Computed values

1. AlFe4Pb2V [R-3m]: PET-OMat-S (machine-learned potential) shear modulus (Hill average) 40.17 GPa, Young's modulus (Hill average) 109.4 GPa, elastic constant C11 188.2 GPa, elastic constant C12 101.3 GPa, elastic constant C13 101.7 GPa, elastic constant C33 204.0 GPa
2. TaHfMo4 [P-3m1]: PET-OMat-S (machine-learned potential) shear modulus (Hill average) 70.15 GPa, Young's modulus (Hill average) 188.9 GPa, elastic constant C11 305.2 GPa, elastic constant C12 163.2 GPa, elastic constant C13 165.3 GPa, elastic constant C33 257.6 GPa
3. CaNPZn [P4/nmm]: MACE-MPA-0 (machine-learned potential) shear modulus (Hill average) 29.42 GPa, Young's modulus (Hill average) 78.39 GPa, elastic constant C11 121.8 GPa, elastic constant C12 34.06 GPa, elastic constant C13 61.15 GPa, elastic constant C33 163.7 GPa
4. NiPtY [Imma]: MACE-MPA-0 (machine-learned potential) shear modulus (Hill average) 53.44 GPa, Young's modulus (Hill average) 141.3 GPa, Poisson's ratio (Hill average) 0.323, longitudinal speed of sound in a polycrystal 4.308 km/s, transverse speed of sound in a polycrystal 2.205 km/s, elastic Debye temperature 284.6 K
5. O2SSc2 [P-3m1]: SevenNet-0 (machine-learned potential) shear modulus (Hill average) 59.93 GPa, Young's modulus (Hill average) 156.9 GPa, elastic constant C11 214.7 GPa, elastic constant C12 103.7 GPa, elastic constant C13 90.89 GPa, elastic constant C33 233.1 GPa
6. AsBIn3Sb3 [Pm]: MACE-MPA-0 (machine-learned potential) shear modulus (Hill average) 14.57 GPa, Young's modulus (Hill average) 39.52 GPa, Poisson's ratio (Hill average) 0.356, Vickers hardness (empirical estimate) 2.200 GPa, longitudinal speed of sound in a polycrystal 3.424 km/s, transverse speed of sound in a polycrystal 1.619 km/s
7. Cd5Se4Te [R3m]: SevenNet-0 (machine-learned potential) shear modulus (Hill average) 11.73 GPa, Young's modulus (Hill average) 32.17 GPa, elastic constant C11 59.35 GPa, elastic constant C12 33.31 GPa, elastic constant C13 31.10 GPa, elastic constant C33 64.74 GPa
8. Be5CdTe6 [P31m]: PET-OMAD-S (machine-learned potential) shear modulus (Hill average) 30.15 GPa, Young's modulus (Hill average) 76.34 GPa, elastic constant C11 96.80 GPa, elastic constant C12 37.67 GPa, elastic constant C13 26.34 GPa, elastic constant C33 115.4 GPa
9. AlGaO2Cl2 [Pmm2]: SevenNet-l3i5+D3(BJ) (machine-learned potential) shear modulus (Hill average) 28.88 GPa, Young's modulus (Hill average) 70.71 GPa, Poisson's ratio (Hill average) 0.224
10. Cl6CsInZn [P312]: DFT-PBEsol shear modulus (Hill average) 7.35 GPa, Young's modulus (Hill average) 19.47 GPa, elastic constant C11 35.93 GPa, elastic constant C12 16.51 GPa, elastic constant C13 11.81 GPa, elastic constant C33 21.98 GPa
11. BrI5La2 [Amm2]: SevenNet-l3i5+D3(BJ) (machine-learned potential) shear modulus (Hill average) 10.64 GPa, Young's modulus (Hill average) 26.84 GPa, highest zone-centre vibration of the computed cell 139.1 cm⁻¹, energy of mixing from LaI3 and LaBr3 in the Cmcm structure 6.098 meV/atom, Poisson's ratio (Hill average) 0.261
12. GaIn4As3P2 [R3m]: PET-MAD-S 1.6 (machine-learned potential) shear modulus (Hill average) 28.76 GPa, Young's modulus (Hill average) 74.42 GPa, elastic constant C11 101.6 GPa, elastic constant C12 40.56 GPa, elastic constant C13 34.49 GPa, elastic constant C33 119.6 GPa
13. AgKPRb [P2_1/m]: PET-MAD-S 1.6 (machine-learned potential) shear modulus (Hill average) 12.95 GPa, Young's modulus (Hill average) 32.86 GPa, Poisson's ratio (Hill average) 0.269, longitudinal speed of sound in a polycrystal 3.328 km/s, transverse speed of sound in a polycrystal 1.872 km/s, elastic Debye temperature 200.5 K
14. Ca2H2Se [I4/mmm]: MACE-MPA-0 (machine-learned potential) shear modulus (Hill average) 33.14 GPa, Young's modulus (Hill average) 81.90 GPa, elastic constant C11 124.0 GPa, elastic constant C12 12.81 GPa, elastic constant C13 21.19 GPa, elastic constant C33 106.9 GPa
15. Cd3Hg5S6Se2 [P3m1]: Stillinger-Weber (force field) shear modulus (Hill average) 27.79 GPa, Young's modulus (Hill average) 72.57 GPa, elastic constant C11 101.9 GPa, elastic constant C12 44.35 GPa, elastic constant C13 40.47 GPa, elastic constant C33 106.4 GPa
16. Zn3CdIn2P2N8 [P1]: DFT-PBEsol shear modulus (Hill average) 77.50 GPa, Young's modulus (Hill average) 201.7 GPa, highest zone-centre vibration of the computed cell 909.4 cm⁻¹, energy of mixing from Zn2InPN4 and Cd2InPN4 in the Pmn21 structure 11.45 meV/atom, Poisson's ratio (Hill average) 0.301, longitudinal speed of sound in a polycrystal 6.616 km/s
17. Zr2ZnIn [Pmmm]: PET-OMAD-S (machine-learned potential) shear modulus (Hill average) 42.79 GPa, Young's modulus (Hill average) 112.3 GPa, Poisson's ratio (Hill average) 0.312, longitudinal speed of sound in a polycrystal 4.511 km/s, transverse speed of sound in a polycrystal 2.356 km/s, elastic Debye temperature 291.4 K
18. CaGa2O4 [P2_1/m]: DFT-PBEsol shear modulus (Hill average) 67.78 GPa, Young's modulus (Hill average) 175.6 GPa, Poisson's ratio (Hill average) 0.295, longitudinal speed of sound in a polycrystal 6.754 km/s, transverse speed of sound in a polycrystal 3.642 km/s
19. TaRuPt4 [F-43m]: MACE-MPA-0 (machine-learned potential) shear modulus (Hill average) 93.56 GPa, Young's modulus (Hill average) 249.9 GPa, elastic constant C11 373.2 GPa, elastic constant C12 193.4 GPa, elastic constant C44 96.09 GPa, Poisson's ratio (Hill average) 0.336
20. Y4Ge2BrCl3 [Cm]: rVV10 shear modulus (Hill average) 17.43 GPa, Young's modulus (Hill average) 44.12 GPa, highest zone-centre vibration of the computed cell 230.3 cm⁻¹, energy of mixing from Y2GeCl2 and Y2GeBr2 in the P-3m1 structure 1.742 meV/atom, Poisson's ratio (Hill average) 0.266
21. Rb2Cu2SSe [Amm2]: DFT-PBEsol shear modulus (Hill average) 8.13 GPa, Young's modulus (Hill average) 21.22 GPa, Poisson's ratio (Hill average) 0.304, longitudinal speed of sound in a polycrystal 2.800 km/s, transverse speed of sound in a polycrystal 1.485 km/s
22. Ca2MgRh2 [Immm]: SevenNet-0 (machine-learned potential) (remark: doubtful: it relaxed to a cell whose proportions differ from the given one's by over 8%) shear modulus (Hill average) 23.18 GPa, Young's modulus (Hill average) 63.35 GPa, Poisson's ratio (Hill average) 0.367, longitudinal speed of sound in a polycrystal 4.839 km/s, transverse speed of sound in a polycrystal 2.221 km/s, elastic Debye temperature 266.2 K
23. CsLaO2 [R-3m]: PET-MAD-S 1.6 (machine-learned potential) shear modulus (Hill average) 42.68 GPa, Young's modulus (Hill average) 107.2 GPa, elastic constant C11 151.0 GPa, elastic constant C12 52.70 GPa, elastic constant C13 30.84 GPa, elastic constant C33 132.2 GPa
24. InSc3Se6Tl2 [C2/m]: DFT-PBEsol shear modulus (Hill average) 28.66 GPa, Young's modulus (Hill average) 71.98 GPa, Poisson's ratio (Hill average) 0.256, longitudinal speed of sound in a polycrystal 3.713 km/s, transverse speed of sound in a polycrystal 2.127 km/s, elastic Debye temperature 241.5 K
25. Ba2MgSe6SrZn2 [C2/m]: PET-OMat-S (machine-learned potential) shear modulus (Hill average) 19.10 GPa, Young's modulus (Hill average) 47.65 GPa, Poisson's ratio (Hill average) 0.247, longitudinal speed of sound in a polycrystal 3.447 km/s, transverse speed of sound in a polycrystal 1.998 km/s, elastic Debye temperature 215.7 K
26. IrTiCu6 [P4/mmm]: PET-MAD-S 1.6 (machine-learned potential) shear modulus (Hill average) 54.59 GPa, Young's modulus (Hill average) 146.9 GPa, elastic constant C11 189.7 GPa, elastic constant C12 142.8 GPa, elastic constant C13 141.5 GPa, elastic constant C33 199.3 GPa
27. K4H3Br [Pmmm]: DFT-PBEsol shear modulus (Hill average) 9.46 GPa, Young's modulus (Hill average) 23.37 GPa, highest zone-centre vibration of the computed cell 653.6 cm⁻¹, Poisson's ratio (Hill average) 0.235, longitudinal speed of sound in a polycrystal 3.817 km/s, transverse speed of sound in a polycrystal 2.247 km/s
28. CMoNTa [P-3m1]: PET-MAD-S 1.6 (machine-learned potential) shear modulus (Hill average) 162.6 GPa, Young's modulus (Hill average) 406.8 GPa, elastic constant C11 426.8 GPa, elastic constant C12 129.7 GPa, elastic constant C13 221.2 GPa, elastic constant C33 483.9 GPa
29. GeS4Si [I-4]: DFT-PBEsol shear modulus (Hill average) 16.71 GPa, Young's modulus (Hill average) 40.72 GPa, elastic constant C11 47.48 GPa, elastic constant C12 -2.35 GPa, elastic constant C13 24.50 GPa
30. AsBaF [Cmcm]: PET-MAD-S 1.6 (machine-learned potential) shear modulus (Hill average) 22.48 GPa, Young's modulus (Hill average) 57.90 GPa, Poisson's ratio (Hill average) 0.288, longitudinal speed of sound in a polycrystal 3.753 km/s, transverse speed of sound in a polycrystal 2.049 km/s, elastic Debye temperature 236.2 K
31. Au3NiSr2Zn4 [Amm2]: MACE-MPA-0 (machine-learned potential) shear modulus (Hill average) 17.43 GPa, Young's modulus (Hill average) 47.68 GPa, highest zone-centre vibration of the computed cell 201.8 cm⁻¹, energy of mixing from SrAu2Zn2 and SrNi2Zn2 in the I4/mmm structure -12.17 meV/atom, Poisson's ratio (Hill average) 0.368, longitudinal speed of sound in a polycrystal 3.127 km/s
32. Mg3PdSi2Y3 [P-62m]: DFT-PBEsol shear modulus (Hill average) 52.87 GPa, Young's modulus (Hill average) 129.4 GPa, elastic constant C11 136.0 GPa, elastic constant C12 37.81 GPa, elastic constant C13 58.08 GPa, elastic constant C33 124.4 GPa